| compound | system | functional | remark | result |
|---|---|---|---|---|
| gas-phase dissociative ionization e⁻ + styrene → C8H7 (SMILES [CH]=Cc1ccccc1) + H⁺ + 2 e⁻ | - | CCSD(T)//ωB97X-D3(BJ) | - | thermochemical threshold energy at 0 K 18.32 eV |
| non-crystalline InGaZnO4 | H atom (neighbours Zn at 1.66 Å (which has 3 O), In at 2.03 Å (5 O); nearest O at 2.49 and 2.69 Å) at an O vacancy holding one H (charge -1; as H on metal; the missing O was bonded to 2 In and 2 Zn; nearest metals Zn at 1.6 Å, Zn at 2.2 Å, In at 2.3 Å, In at 2.6 Å and Zn at 3.1 Å) | LAK on r2SCAN geometries | such values missed their lab check, which had only other elements; a learned potential made the glass; it may ionize in a larger cell; metals trap two of the electrons, and in HSE06 such forms are almost never as stable as charge +1; includes a lasting rearrangement of the glass | quadrupole coupling C_Q of ²H 0.047 MHz; field-gradient asymmetry η 0.69 |
| In/Ta co-doped orthorhombic Pbcn Hf0.5Zr0.5O2 with 12.5% In and 12.5% Ta on the cation sites | zero stress, one Hf12Zr12In4Ta4O64 special quasirandom structure (SQS) | r2SCAN+rVV10 | - | effective coordination number of Ta 5.7; mean bond length of Ta 1.982 Å; effective coordination number of O 2.8; mean bond length of O 2.075 Å |
| Ca and Hf co-doped wurtzite GaN (16.7% and 16.7% of cation sites, respectively) | (0001) thin film under -2% biaxial strain, one quasirandom Ga32Ca8Hf8N48 supercell | r2SCAN+rVV10 | not checked against measurements | electromechanical coupling kt² 2.6 % |
| hcp Ru asymmetric 22° GB (10 -9 -1 7)/(5 -11 6 7) with interstitial C | site ranked 42 of 101 by stability with a machine-learned interatomic potential (1 = most stable), 0.84 solute atoms/nm² | r2SCAN | the solute changed the boundary's structure | shortest C-Ru distance 1.93 Å; Bader charge of the C solute -0.77 e; Voronoi volume of the C solute 9.6 Å³ |
| AlN(10-10) with coadsorbed NH2 and H, one on each first-layer Al and N atom, respectively | Mo atom (in ClMoO2; bonded to 2 O and Cl, and to 2 N of the surface) of the adsorbed product of the step N-H* + MoO2Cl2 → N-MoO2Cl* + HCl, adsorbed at a surface density of 1.08 × 10¹⁴ per cm² | r2SCAN on r2SCAN+rVV10 geometries | the product may have lower forms; less sure, as electrons probably drifted into a level that the hole pulls down | Bader charge of Mo (with the core hole, counting its charge) 2.17 e; adsorbate's gain of Bader electrons with the core hole (which overstates the charge transfer) 0.62 |
| gaseous Y(OH)3 | name: trihydroxoyttrium | binary-encounter-Bethe (BEB) theory on Hartree-Fock orbitals with an ωB97M-V threshold | not checked against measurements; Hartree-Fock's electronic state may differ from DFT's | total electron-impact ionization cross section at 12 eV 0.231 Å²; total electron-impact ionization cross section at 15 eV 1.28 Å²; total electron-impact ionization cross section at 20 eV 3.23 Å²; total electron-impact ionization cross section at 30 eV 6.03 Å²; total electron-impact ionization cross section at 50 eV 8.72 Å²; total electron-impact ionization cross section at 70 eV 9.65 Å² |
| SiO2 on strained Si0.75Ge0.25(110), lattice-matched in-plane to Si | Si dangling bond (backed by three Si, a centre of the Pb family) near the interface, 0.9 Å into the Si0.75Ge0.25 from interface 1, total charge 0, reaction: Si• + H2O → Si-OH + H | LC-ωPBE | one path at one site in one model; the bonds that change differ from those named; the released atom ends up bonded, not free; not checked against measurements | reverse barrier 1.02 eV |
| intermediate formed when Ti(CH3)Cl3 undergoes gas-phase ligand exchange with AlH3 to yield TiHCl3 and AlH2(CH3) | spin singlet, original and newly formed bonds coexisting | PW6B95-D3(BJ)//ωB97X-D3(BJ) | not checked against measurements | enthalpy at 298 K relative to the separated reactants -51.0 kJ/mol |
| HBr-covered InP(110) (2.0 HBr/nm², initially bare) | removal of one surface atom as PBr3(g), surface area of 1.47 nm² per cell | HSE06//r2SCAN+rVV10 | not checked against measurements; an upper bound | removal energy (at the easiest site found, with any ligands taken from the surface) 5.45 eV |
| amorphous Si3N4 with 4.3×10¹⁴ cm⁻² NH2 and 4.3×10¹⁴ cm⁻² NH | Si3H8 adsorbed, A = 1.16 nm², P = 10 Pa | transition-state theory on optB88-vdW//r2SCAN+rVV10 | not checked against measurements; one patch of a glass that a learned potential made; the slab has a lower form | log10 of the equilibrium fractional coverage by the intact molecule, ignoring reactions (250 °C) -7.0 |
| atomic P adsorbate on the RhAl (110) facet terminated by both Al and Rh | P at its most stable site, 1.3 atoms/nm² | rev-vdW-DF2 | - | vibrational frequency of P in the fixed host (lowest of three modes) 90 cm⁻¹; vibrational frequency of P in the fixed host (middle of three modes) 271 cm⁻¹; vibrational frequency of P in the fixed host (highest of three modes) 297 cm⁻¹ |
| amorphous Ta2N with one Ta atom replaced by Zn | unweighted average over sites | r2SCAN | not checked against measurements; a learned potential made the glass; some hops end in hardly any well; only 1 site gave a value; sites were chosen for an easy hop of the host's atom | barrier to hop into a neighbouring Ta vacancy 0.46 eV; activation energy of the vacancy hop relative to Ta's own (barrier difference less binding) -0.58 eV |
| reaction Ir(C2H4)2Cp(g) + 9 (CH3)2NNH2(g) → Ir(s) + 9 CH3NCH2(g) + 9 HCN(g) + 31/2 H2(g) | - | optB88-vdW//rev-vdW-DF2 | this method missed its lab check, putting depositions too far uphill | electronic reaction energy 14.16 eV; reaction free energy with each gas at 1 bar (200 °C) -6.47 eV; reaction free energy with each gas at 1 bar (300 °C) -9.85 eV; reaction free energy with each gas at 1 bar (400 °C) -13.28 eV |
| gaseous Mo(O)H | name: hydridooxomolybdenum | binary-encounter-Bethe (BEB) theory on Hartree-Fock orbitals with an ωB97M-V threshold | not checked against measurements; Hartree-Fock's electronic state may differ from DFT's | electron-impact ionization rate coefficient (Maxwellian electrons, kT = 2 eV) 3.1e-16 m³/s; electron-impact ionization rate coefficient (Maxwellian electrons, kT = 3 eV) 2e-15 m³/s; electron-impact ionization rate coefficient (Maxwellian electrons, kT = 5 eV) 1.1e-14 m³/s; electron-impact ionization rate coefficient (Maxwellian electrons, kT = 10 eV) 5e-14 m³/s |
| reaction of CH3C(O)OOH with Si(OH)3(AsH2) in water to give CH3COOH and Si(OH)3(OAsH2) | 1 molar in pure water, molecules treated as undissociated, explicit solvent omitted | ωB97M-V/SMD//B3LYP-D4 | checked against only a few measurements | Gibbs energy of reaction at 25 °C -401.5 kJ/mol; electronic energy of reaction -407.9 kJ/mol |